{"compound": "the reaction cyclo[C(CH2)CHCHCHCH]* → cyclo[C(CH2)CCHCHCH]* + H* on Al/Sc-terminated Al3Sc(111)", "method": "RPBE//rev-vdW-DF2", "activation barrier from the adsorbed reactant [eV]": 1.63, "energy of the transition state relative to the gas-phase reactant [eV]": 0.42}
{"compound": "CH3NHC(ads) → CH2NHC(ads) + H(ads) on the Ni(111) surface", "method": "r2SCAN+rVV10//rev-vdW-DF2", "remark": "the same calculation in rev-vdW-DF2 missed its lab check", "activation barrier from the adsorbed reactant [eV]": 1.31}
{"compound": "SiHN(CH3)2* dissociation into SiN(CH3)2* and H* on the Si-terminated C49-TiSi2(021) surface (a < c < b)", "method": "RPBE//rev-vdW-DF2", "activation barrier from the adsorbed reactant [eV]": 0.23}
{"compound": "the reaction PF2O* → PFO* + F* on Ir(111)", "method": "rev-vdW-DF2", "remark": "this method missed its lab check", "activation barrier from the adsorbed reactant [eV]": 1.39}
{"compound": "reaction Al(N(CH3)2)* → Al* + N(CH3)2* on Al-terminated γ-TiAl(110)", "method": "rev-vdW-DF2", "remark": "this method missed its lab check", "activation barrier from the adsorbed reactant [eV]": 1.00}
{"compound": "surface reaction Al(CH3)3F_ads → Al(CH3)2F_ads + CH3_ads over Mo(321)", "method": "optB88-vdW//rev-vdW-DF2", "remark": "the same calculation in rev-vdW-DF2 missed its lab check; a bond is so stretched that an adsorbate may be little more than its pieces; the barrier may be far too high, as the path may not begin at the reactant's lowest pose; the path may not begin at the reactant's pose", "activation barrier from the adsorbed reactant [eV]": 0.32}
{"compound": "the reaction Ru(tmm)* → Ru* + tmm* on Ru(10-11)", "system": "tmm: trimethylenemethane", "method": "rev-vdW-DF2", "remark": "this method missed its lab check; an earlier saddle may be higher", "activation barrier from the adsorbed reactant [eV]": 0.28}
{"compound": "the reaction CH2OH* → CH2* + OH* on Al-terminated RuAl(100)", "method": "rev-vdW-DF2", "remark": "this method missed its lab check", "activation barrier from the adsorbed reactant [eV]": 0.60}
{"compound": "the reaction Al(N(CH3)3)* → Al* + N(CH3)3* on Al/Ir-terminated IrAl(110)", "method": "r2SCAN+rVV10//rev-vdW-DF2", "remark": "the same calculation in rev-vdW-DF2 missed its lab check", "activation barrier from the adsorbed reactant [eV]": 1.42}
{"compound": "dissociation of adsorbed SiCl2SiCl3 into adsorbed SiCl3 and SiCl2 on Si-terminated hexagonal MoSi2(10-11)", "method": "RPBE//rev-vdW-DF2", "activation barrier from the adsorbed reactant [eV]": 0.51}
{"compound": "reaction Ti(cyclo[CCHCHCHCH])(N(CH3)2)3* → Ti(N(CH3)2)3* + cyclo[CCHCHCHCH]* on Si-terminated TiSi(210) (axes b < c < a)", "method": "rev-vdW-DF2", "remark": "this method missed its lab check", "activation barrier from the adsorbed reactant [eV]": 0.95}
{"compound": "dissociation of C2H4* into CH2CH* and H* on N-terminated ε-TaN(10-11)", "method": "optB88-vdW//rev-vdW-DF2", "remark": "the same calculation in rev-vdW-DF2 missed its lab check", "activation barrier from the adsorbed reactant [eV]": 0.74, "energy of the transition state relative to the gas-phase reactant [eV]": -1.31}